At the ωB97X-D3(BJ) level, gaseous PH(NHMe)2 (name: bis(methylamino)phosphine) shows a Hirshfeld charge on the P atom of 0.13 e, a Hirshfeld charge on the lone H on the central P of -0.02 e and a Hirshfeld charge on each methylamido ligand of -0.05 e.